{"compound": "Ca5SeS3Te", "space_group": "Cm, monoclinic", "method": "PET-MAD-S 1.6 (machine-learned potential)", "shear modulus (Hill average) [GPa]": 35.48, "Young's modulus (Hill average) [GPa]": 86.69, "Poisson's ratio (Hill average)": 0.222, "longitudinal speed of sound in a polycrystal [km/s]": 5.514, "transverse speed of sound in a polycrystal [km/s]": 3.297, "elastic Debye temperature [K]": 368.6}
{"compound": "PdPt3Ag2S6", "space_group": "C2/m, monoclinic", "method": "DFT (PBEsol)", "shear modulus (Hill average) [GPa]": 23.68, "Young's modulus (Hill average) [GPa]": 64.25, "highest zone-centre vibration of the computed cell [cm⁻¹]": 358.1, "energy of mixing from Pd2AgS3 and Pt2AgS3 in the P-3m1 structure [meV/atom]": -2.758, "Poisson's ratio (Hill average)": 0.356, "longitudinal speed of sound in a polycrystal [km/s]": 3.535}